First-principles data

Calculations on Y2O3 in R-3c with MACE-MPA-0+D3(BJ) (machine-learned potential) yield an E_form of -3.75 eV atom⁻¹. As measured, Y2O3 (Ia-3) has a formation enthalpy of -1908.5 kJ/mol.
Calculations on RuCoAl2 in R-3m with r2SCAN+rVV10 (remark: doubtful: it includes the strain energy of another functional's geometry) yield an E_form of -0.65 eV atom⁻¹.
With vdW-DF, we obtain for ScNbSi2 in Pmn21 (remark: doubtful: it includes the strain energy of another functional's geometry) an E_form of -0.61 eV atom⁻¹.
Calculations on NiCuIn in P3m1 with MACE-MPA-0 (machine-learned potential) yield an E_form of 0.05 eV atom⁻¹.
Calculations on TiSi2-type TiGe2 with DFT (r2SCAN) yield an E_form of -0.40 eV atom⁻¹.
Calculations on ordered HfSe1.5S0.5 in Cm with DFT (LDA) (remark: doubtful: it includes the strain energy of another functional's geometry) yield an E_form of -1.41 eV atom⁻¹.
Calculations on ordered Cd0.4Zn0.6S0.6Se0.4 in R3m with DFT-PBEsol yield an E_form of -0.67 eV atom⁻¹.
With PET-OMAD-S (machine-learned potential), we obtain for AuCuSnBi in P3m1 an E_form of -0.06 eV atom⁻¹.
Calculations on CsPbI2Cl in P4/mmm with DFT-PBE yield an E_form of -1.28 eV atom⁻¹.
With vdW-DF-cx, we obtain for ordered Sn0.5Ge0.5O2 in P21/c an E_form of -1.69 eV atom⁻¹.
With revPBE, we obtain for MgSiO3 in C2/m (remark: doubtful: it includes the strain energy of another functional's geometry) an E_form of -2.47 eV atom⁻¹. Experimentally, MgSiO3 (enstatite, Pbca) has a formation enthalpy of -1549 kJ/mol (298 K).
Calculations on ordered Ag3CrO4Br0.5Cl0.5 in P4mm with DFT (LDA) yield an E_form of -1.09 eV atom⁻¹.